DFT results

Task: estimate the HSE06+BSE result for Ruddlesden-Popper Ba₂ZrO₄ (I4/mmm).
Answer: refractive index at 589 nm including excitonic effects 2.160

Q: What does HISS+SOC give for Cd1 Hg1 Mg2 Se4(010) surface (Cm) (film 6.4 angstroms in thickness)?
A: The ionisation energy is 6.6 eV.

Task: estimate the DFT-r2SCAN result for Al3 Ge2 Mn1 Y3 (P-62m) (remark: not the ground state).
Answer: volume per atom 20 Å³/atom

Q: What does DFT-PBEsol give for In(Ge) (site 2 of 2) in Ge1 Sn1 Te2 (Pm) (1 in every 8 substituted)?
A: The ΔE_sub is -0.4 eV.

Task: estimate the DFT-r2SCAN result for the (100) surface of CoCuAl (P21/m) (15.4 Å film).
Answer: magnetization M 0.6 μB per atom

Task: estimate the vdW-DF-cx result for neutral Sᵢ in S6 Sn1 Ta1 Ti1 (Cm) (supercell of 27 atoms).
Answer: average DOS within approximately ±0.4 eV of the Fermi level 0.358 states/eV per atom

Task: estimate the DFT-HSE06 result for neutral In(Al) (site 2 of 2) in Al3 Ga4 In1 P8 (P-4m2) (supercell of 32 atoms).
Answer: calculated maximum bandgap in the neighbourhood of the Fermi energy 2.179 eV and calculated ε(lowest unoccupied) − ε(highest occupied) 2.179 eV

Task: estimate the DFT-PBEsol result for neutral Ca(Sn) (8-fold site) in Ca1 Mg4 Sn3 (P4/mmm) (32-atom host supercell, chemical potentials taken from the elemental phases).
Answer: E_form 3.3 eV

Task: estimate the PET-MAD-S 1.6 (machine-learned potential) result for S2 Sc5 Se2 Si1 (C2/m).
Answer: ΔH_f -1.8 eV/atom

Q: What does r²SCAN+rVV10 give for neutral Auᵢ in Au2 Cu1 Ni3 Sn6 (P-31m) (supercell of 36 atoms)?
A: The average DOS within approximately ±0.4 eV of the Fermi level is 0.388 states/eV per atom.

Task: estimate the DFT (LDA) result for Sb4TeSe3Br4 (P3m1).
Answer: K_0 30 GPa

Task: estimate the DFT-PBEsol result for Sb(As) (site 1 of 2) in Al2 As3 Ga2 P1 (Pmm2) (1 in every 12 substituted).
Answer: calculated maximum bandgap in the neighbourhood of the Fermi energy 0.963 eV and calculated ε(lowest unoccupied) − ε(highest occupied) 0.963 eV

Q: What does PET-OMat-S+D3(BJ) (machine-learned potential) give for S1 Se2 Sr3 (P-3m1)?
A: The VRH shear modulus G is 30.41 GPa, the Hill Young's modulus E_H is 74.74 GPa, the elastic tensor component C11 is 83.63 GPa, the elastic tensor component C12 is 22.41 GPa, the elastic tensor component C13 is 31.35 GPa and the elastic tensor component C33 is 75.92 GPa.

Task: estimate the DFT-PBEsol result for neutral Va(Pd) in Hf1 In1 Pd2 (P4/mmm) (supercell of 32 atoms).
Answer: average DOS within approximately ±0.4 eV of the Fermi level 0.520 states/eV per atom

Task: estimate the DFT-r2SCAN result for Ca1 Cu4 Mg4 Sc1 (P-1).
Answer: K_0 56 GPa

Q: What does SOGGA give for Co1 Li2 Mg1 N2 (R3m) (remark: not the ground state)?
A: The average DOS within approximately ±0.4 eV of the Fermi level is 0.442 states/eV per atom, the spin polarization near the Fermi level is -22.02 % and the max. atomic spin moment m_s is 1.730 Bohr magnetons.